orthorhombic Y2NiRh4B4 (space group Fmmm) was studied in DFT-r2SCAN, where its unscreened free-electron (Drude) plasma energy equals 3.26 eV, its lowest of the three principal unscreened plasma energies equals 2.73 eV, its lowest plasmon energy equals 13.76 eV, its −ε′/ε″ (633 nm) equals 0.01, its solar absorptivity of the opaque material equals 47 % and its visible light transmittance of a 10 nm film equals 27 %. Within DFT-r2SCAN, orthorhombic Ca6Pd5Cu (space group Immm) is found to have an unscreened free-electron (Drude) plasma energy of 4.49 eV, a lowest of the three principal unscreened plasma energies of 4.37 eV, a lowest plasmon energy of 9.67 eV, a −ε′/ε″ (633 nm) of 1.6, a solar absorptivity of the opaque material of 31 % and a visible light transmittance of a 10 nm film of 48 %. Within DFT-r2SCAN, cubic CrMn2Co (space group Fm-3m) is found to have an unscreened free-electron (Drude) plasma energy of 3.65 eV, a lowest plasmon energy of 15.21 eV, a solar absorptivity of the opaque material of 48 %, a visible light transmittance of a 10 nm film of 15 % and an interband ε2 averaged over 800–2500 nm of 13. Within r2SCAN+rVV10, Ba2Pt4InBi3 (space group P-4m2) is found to have an unscreened free-electron (Drude) plasma energy of 3.81 eV, a lowest of the three principal unscreened plasma energies of 2.36 eV, a lowest plasmon energy of 11.28 eV, a −ε′/ε″ (633 nm) of 0.39, a solar absorptivity of the opaque material of 44 % and a visible light transmittance of a 10 nm film of 36 %. Y2IrPdAl4 (space group Amm2) was studied in DFT-r2SCAN, where its unscreened free-electron (Drude) plasma energy equals 3.84 eV, its lowest of the three principal unscreened plasma energies equals 3.05 eV, its lowest plasmon energy equals 15.23 eV, its −ε′/ε″ (633 nm) equals 0.17, its solar absorptivity of the opaque material equals 44 % and its visible light transmittance of a 10 nm film equals 28 %. Within DFT-r2SCAN, cubic Y2Pd6B (space group Fm-3m) is found to have an unscreened free-electron (Drude) plasma energy of 2.20 eV, a lowest plasmon energy of 10.79 eV, a solar absorptivity of the opaque material of 46 %, a visible light transmittance of a 10 nm film of 26 % and an interband ε2 averaged over 800–2500 nm of 36. La6InGa (space group P4/mmm) was studied in DFT-r2SCAN, where its unscreened free-electron (Drude) plasma energy equals 3.61 eV, its lowest plasmon energy equals 9.90 eV, its −ε′/ε″ (633 nm) equals 0.43, its solar absorptivity of the opaque material equals 33 %, its visible light transmittance of a 10 nm film equals 19 % and its width of the hyperbolic region equals 0.00 eV. tetragonal Ca3ScGa4 (space group P4/mmm) was studied in DFT-r2SCAN, where its unscreened free-electron (Drude) plasma energy equals 4.93 eV, its lowest of the three principal unscreened plasma energies equals 3.89 eV, its lowest plasmon energy equals 12.70 eV, its −ε′/ε″ (633 nm) equals 0.27, its solar absorptivity of the opaque material equals 36 % and its visible light transmittance of a 10 nm film equals 27 %. Within DFT-r2SCAN, monoclinic La8PtZn2 (space group C2/m) is found to have an unscreened free-electron (Drude) plasma energy of 2.27 eV, a lowest of the three principal unscreened plasma energies of 2.02 eV, a lowest plasmon energy of 10.79 eV, a −ε′/ε″ (633 nm) of 0.50, a solar absorptivity of the opaque material of 33 % and a visible light transmittance of a 10 nm film of 20 %. Within DFT-r2SCAN, monoclinic ordered CaGe0.5Si0.5 (space group P21/m) is found to have an unscreened free-electron (Drude) plasma energy of 2.81 eV, a lowest of the three principal unscreened plasma energies of 2.01 eV, a lowest plasmon energy of 13.11 eV, a solar absorptivity of the opaque material of 62 %, a visible light transmittance of a 10 nm film of 32 % and a width of the hyperbolic region of 0.04 eV. hexagonal Y3Rh2AuZn3 (space group P-62m) was studied in DFT-r2SCAN, where its unscreened free-electron (Drude) plasma energy equals 3.58 eV, its lowest of the three principal unscreened plasma energies equals 2.84 eV, its lowest plasmon energy equals 12.64 eV, its −ε′/ε″ (633 nm) equals 0.19, its solar absorptivity of the opaque material equals 37 % and its visible light transmittance of a 10 nm film equals 27 %. Within DFT-r2SCAN, Ti2Ta2Nb3 (space group C2/m) is found to have an unscreened free-electron (Drude) plasma energy of 5.11 eV, a lowest of the three principal unscreened plasma energies of 4.35 eV, a lowest plasmon energy of 20.16 eV, a −ε′/ε″ (633 nm) of 0.53, a solar absorptivity of the opaque material of 32 % and a visible light transmittance of a 10 nm film of 30 %. Within DFT-r2SCAN, Ba2Pd2Au (space group Immm) is found to have an unscreened free-electron (Drude) plasma energy of 3.21 eV, a lowest of the three principal unscreened plasma energies of 2.19 eV, a lowest plasmon energy of 19.71 eV, a solar absorptivity of the opaque material of 53 %, a visible light transmittance of a 10 nm film of 41 % and a width of the hyperbolic region of 0.00 eV. orthorhombic Zr4InN2 (space group Cmcm) was studied in DFT-r2SCAN, where its unscreened free-electron (Drude) plasma energy equals 3.25 eV, its lowest of the three principal unscreened plasma energies equals 2.35 eV, its lowest plasmon energy equals 15.44 eV, its solar absorptivity of the opaque material equals 46 %, its visible light transmittance of a 10 nm film equals 29 % and its width of the hyperbolic region equals 0.00 eV. Within DFT-r2SCAN, PdCuGa (space group C2/m) is found to have an unscreened free-electron (Drude) plasma energy of 6.98 eV, a lowest of the three principal unscreened plasma energies of 5.70 eV, a lowest plasmon energy of 14.25 eV, a −ε′/ε″ (633 nm) of 0.51, a solar absorptivity of the opaque material of 32 % and a visible light transmittance of a 10 nm film of 36 %. Within DFT-r2SCAN, monoclinic Sc6Ge2SiS3 (space group C2/m) is found to have an unscreened free-electron (Drude) plasma energy of 2.90 eV, a lowest of the three principal unscreened plasma energies of 2.49 eV, a lowest plasmon energy of 17.71 eV, a solar absorptivity of the opaque material of 55 %, a visible light transmittance of a 10 nm film of 33 % and a width of the hyperbolic region of 0.00 eV.